crystal & theory & remark & segregation energy from its most stable site in bulk Ta (negative if bound) [eV] \\
\hline
diffusive transport of carbon along the Σ3[1-10](111) symmetric tilt GB in tantalum (bcc) & PBEsol & the same calculation in r2SCAN missed its lab check & -0.85 \\